Computed values

Within r²SCAN+SOC, orthorhombic CH7NO in No. 61 is found to have a valence spin splitting of 0.00 meV, a valence spin splitting coefficient α of 0.00 eV Å, a conduction spin splitting of 0.00 meV and a conduction spin splitting coefficient α of 0.00 eV Å.

Within r²SCAN+SOC, cubic Rb2SeCl6 in No. 225 is found to have a valence spin splitting of 0.00 meV, a valence spin splitting coefficient α of 0.00 eV Å, a conduction spin splitting of 0.00 meV and a conduction spin splitting coefficient α of 0.00 eV Å.

Within r²SCAN+SOC, monoclinic Ba6Sb2AsN in No. 14 is found to have a valence spin splitting of 0.00 meV, a valence spin splitting coefficient α of 0.00 eV Å, a conduction spin splitting of 0.00 meV and a conduction spin splitting coefficient α of 0.00 eV Å.

Within r²SCAN+SOC, monoclinic Ag2In2GeO6 in No. 12 is found to have a valence spin splitting of 0.00 meV, a valence spin splitting coefficient α of 0.00 eV Å, a conduction spin splitting of 0.00 meV and a conduction spin splitting coefficient α of 0.00 eV Å.

Within r²SCAN+SOC, Sb2OSeS in C2/m is found to have a valence spin splitting of 0.00 meV, a valence spin splitting coefficient α of 0.00 eV Å, a conduction spin splitting of 0.00 meV and a conduction spin splitting coefficient α of 0.00 eV Å.

monoclinic Ga2I3 in No. 14 was studied in r²SCAN+SOC, where its valence spin splitting equals 0.00 meV, its valence spin splitting coefficient α equals 0.00 eV Å, its conduction spin splitting equals 0.00 meV and its conduction spin splitting coefficient α equals 0.00 eV Å.

SrAl12O19 in P63/mmc was studied in r²SCAN+SOC, where its valence spin splitting equals 0.00 meV, its valence spin splitting coefficient α equals 0.00 eV Å, its conduction spin splitting equals 0.00 meV and its conduction spin splitting coefficient α equals 0.00 eV Å.

tetragonal Fr2AuCl5 in No. 107 was studied in r²SCAN+SOC, where its valence spin splitting equals 1 meV and its conduction spin splitting equals 0.00 meV.

trigonal BiAlTeO6 in No. 149 was studied in r²SCAN+SOC, where its valence spin splitting equals 1 meV and its conduction spin splitting equals 840 meV.

triclinic C32H20N4 in No. 2 was studied in r²SCAN+SOC, where its valence spin splitting equals 0.00 meV, its valence spin splitting coefficient α equals 0.00 eV Å, its conduction spin splitting equals 0.00 meV and its conduction spin splitting coefficient α equals 0.00 eV Å.

Within r²SCAN+SOC, orthorhombic NbIBr3 in No. 71 is found to have a valence spin splitting of 0.00 meV, a valence spin splitting coefficient α of 0.00 eV Å, a conduction spin splitting of 0.00 meV and a conduction spin splitting coefficient α of 0.00 eV Å.

Within r²SCAN+SOC, Cs2TiBr4Cl2 in C2/m is found to have a valence spin splitting of 0.00 meV, a valence spin splitting coefficient α of 0.00 eV Å, a conduction spin splitting of 0.00 meV and a conduction spin splitting coefficient α of 0.00 eV Å.

Within r²SCAN+SOC, triclinic C20H36N2O4 in No. 2 is found to have a valence spin splitting of 0.00 meV, a valence spin splitting coefficient α of 0.00 eV Å, a conduction spin splitting of 0.00 meV and a conduction spin splitting coefficient α of 0.00 eV Å.

monoclinic Sn2P2O7 in No. 15 was studied in r²SCAN+SOC, where its valence spin splitting equals 0.00 meV, its valence spin splitting coefficient α equals 0.00 eV Å, its conduction spin splitting equals 0.00 meV and its conduction spin splitting coefficient α equals 0.00 eV Å.

Within r²SCAN+SOC, orthorhombic CrO3 in No. 26 is found to have a valence spin splitting of 10 meV, a conduction spin splitting of 0.00 meV and a conduction spin splitting coefficient α of 0.11 eV Å.

Ca2AcPaSb4 in P2/m was studied in r²SCAN+SOC, where its valence spin splitting equals 0.00 meV, its valence spin splitting coefficient α equals 0.00 eV Å, its conduction spin splitting equals 0.00 meV and its conduction spin splitting coefficient α equals 0.00 eV Å.